Simulation summary

formula	system	theory	remark	energy of the transition state relative to the neutral dangling bond alone, H2 in the gas and a hole at the valence edge of GaN [eV]
three-Ga-backed N dangling-bond trap near the Al₂SiO₅-on-GaN(0001) interface	1.1 Å into the GaN from interface 2, the N face, (000-1), of GaN against Al2SiO5, total charge +1, reaction: among the atoms of N-H + H on an anion, a step that breaks N-H and O-H and forms N-H and O-H	HISS	one path at one site in one model; a more direct path may be much lower; more than one step, with one saddle converged; not checked against measurements	-2.78